Calculated properties

compound	symmetry	case	method	remark	result
HfCoGe2	P4/nmm	-	PET-OMat-S (machine-learned potential)	-	softest optical mode frequency at q = 0 (negative if unstable) 91.94 cm^-1
Mg3Cd2HgTe6	Cm, No. 8	point defect Mg_Cd[0] (site 2 of 2), 36-atom cell, from the pure elements	PET-OMAD-S+D3(BJ) (machine-learned potential)	-	E_f -0.96 eV
Pt2GeSi2	P2_1/m, No. 11	-	r2SCAN+SOC	-	density of states within about 0.2 eV of the Fermi energy 0.304 states/eV per atom
AuAg12Sn3	Amm2	neutral Ag vacancy (site 4 of 7), 32-atom cell	r2SCAN	-	density of states within about 0.4 eV of the Fermi energy 0.285 states/eV per atom
(100) V5Cr surface	Cmmm, No. 65	8.3 Å film	r2SCAN	-	work function φ 4.67 eV
FrAt	Pm-3m, No. 221	point defect I_At, 1 in 16	PBEsol	-	substitution energy -0.34 eV
SrLu2F8	C2/m	-	PBEsol	-	average volume per atom 12.7 Å^3/atom
(10-10) Ba2SrS3 surface	P-3m1, No. 164	7.6 Å film	HSE06	-	calculated minimum vertical band gap 3.241 eV
In2Ga2P3As	Amm2, No. 38	point defect O_i[0], 32-atom cell, from the pure elements	r2SCAN	-	E_f -1.51 eV
Y4Fe4InGa	C2/m, No. 12	-	HSEsol	-	calculated bandgap 0.00 eV
SrIrBN	P4/nmm, No. 129	-	r2SCAN	-	density of states within about 0.4 eV of the Fermi energy 0.390 states/eV per atom
(010) Ti2Ni2GeSi surface	Pmc2_1, No. 26	7.0 Å film	r2SCAN	-	density of states within about 0.2 eV of the Fermi energy 0.961 states/eV per atom
(010) PbSn5Se6 surface	C2/m, No. 12	19.0 Å film	MACE-MPA-0 (machine-learned potential)	-	surface formation energy 0.25 J/m²
SrIn5	F-43m, No. 216	point defect In_i[0], 24-atom cell	HSE12s	-	density of states within about 0.4 eV of the Fermi energy 0.424 states/eV per atom
HfZr2TiN4	P4mm, No. 99	-	r2SCAN	-	cell length a 3.185 Å; c-axis lattice parameter 8.989 Å
MgAu2Al	I4/mmm, No. 139	-	EAM (force field)	doubtful: it relaxed to a cell whose proportions differ from the given one's by over 8%	average volume per atom 18.2 Å^3/atom